First-principles data

tantalum niobium carbide (TaNb2C3) (space group P4/nmm); DFT (PBEsol); formation energy -0.7 eV per atom
MnTi2SeS5 (space group Cm); rVV10; formation energy -1.1 eV per atom
CaMg2Cu2 (space group C2/m); r2SCAN+D3(BJ); formation energy 0.0 eV per atom
Cu4Sr4Sb3As (space group I4mm); DFT (PBEsol); formation energy -0.7 eV per atom
Sc6GeS5 (space group C2/m); r2SCAN+SOC (remark: doubtful: it includes the strain energy of another functional's geometry); formation energy -2.0 eV per atom
zirconium aluminum oxide (Zr3Al2O) (space group P4132); DFT (LDA) (remark: doubtful: it includes the strain energy of another functional's geometry); formation energy -1.4 eV per atom
silver manganese titanium selenide (Ag2Mn2TiSe6) (space group P-31m); WC (remark: doubtful: it includes the strain energy of another functional's geometry); formation energy -0.4 eV per atom
BaAu2ZnIn intermetallic (space group I-4m2); PET-OMat-S (machine-learned potential); formation energy -0.5 eV per atom